First-principles data

When Sc$_{5}$Se$_{7}$ (space group C2/m) is calculated with r2SCAN+rVV10, the net magnetic moment is 0.00 μB/atom.

When MgAs2 (space group I4122) is calculated with r2SCAN+rVV10, the net magnetic moment is 0.00 μB/atom.

When CuGe$_{2}$As$_{3}$ (space group Cc) is calculated with r2SCAN+rVV10, the net magnetic moment is 0.00 μB/atom.

We ran r2SCAN+U on CuMnVO$_{4}$ (space group Cmcm) and found that its net magnetic moment is 0.00 μB/atom.

When γ-tungsten oxide (W$_{18}$O$_{49}$) is calculated with r2SCAN+U, the net magnetic moment is 0.00 μB/atom.

When Y$_{2}$VO$_{5}$ (space group C2/c) is calculated with HSE (remark: the magnetic order is undecided), the net magnetic moment is 0.12 μB/atom.

When ZnN$_{2}$H$_{4}$Te (space group P1) is calculated with r2SCAN+rVV10, the net magnetic moment is 0.00 μB/atom.

We ran r2SCAN+rVV10 on Ba$_{2}$Au$_{3}$Sn (space group Pmm2) and found that its net magnetic moment is 0.00 μB/atom.

When In2GaN3 (space group Cmc21) is calculated with r²SCAN, the net magnetic moment is 0.00 μB/atom.

When DyZrPd$_{6}$ (space group Fm$\bar{3}$m) is calculated with r²SCAN (remark: 4f moments left out), the net magnetic moment is 0.00 μB/atom.

When Ag$_{2}$MgSiSe$_{3}$S (space group Pc) is calculated with r²SCAN, the net magnetic moment is 0.00 μB/atom.

We ran r²SCAN on Y$_{6}$Bi$_{17}$NbO$_{36}$ (space group P1) and found that its net magnetic moment is 0.00 μB/atom.

When BiSb2Te3 (space group P-3m1) is calculated with r2SCAN+D4, the net magnetic moment is 0.00 μB/atom.

When ThTaN$_{3}$ (space group Pnma) is calculated with r²SCAN, the net magnetic moment is 0.00 μB/atom.

When YAg$_{8}$Al$_{7}$Te$_{16}$ (space group I$\bar{4}$) is calculated with HSEsol, the net magnetic moment is 0.00 μB/atom.

When Tl2Cu2SnTe4 (space group Ibam) is calculated with r2SCAN+rVV10, the net magnetic moment is 0.00 μB/atom.

We ran r2SCAN+rVV10 on Ge$_{2}$Te$_{3}$ (space group P$\bar{3}$1c) and found that its net magnetic moment is 0.00 μB/atom.

We ran r²SCAN on TiHg (space group P4/mmm) and found that its net magnetic moment is 0.00 μB/atom.

We ran r²SCAN on TaVB3 (space group Cmcm) and found that its net magnetic moment is 0.00 μB/atom.

When La$_{2}$Ti$_{2}$SiO$_{9}$ (space group C2/m) is calculated with r²SCAN, the net magnetic moment is 0.00 μB/atom.

When LiGe$_{3}$SbTe$_{5}$ (space group P1) is calculated with HSE, the net magnetic moment is 0.00 μB/atom.

We ran r2SCANh on Al$_{7}$W$_{8}$TcO$_{32}$ (space group Cm) (remark: the magnetic order is undecided) and found that its net magnetic moment is 0.04 μB/atom.

We ran r²SCAN on PdCu$_{3}$Ga$_{8}$ (space group Pm$\bar{3}$m) and found that its net magnetic moment is 0.00 μB/atom.

We ran MS2 on Mg$_{2}$Ag$_{5}$Sn (space group Pbam) and found that its net magnetic moment is 0.00 μB/atom.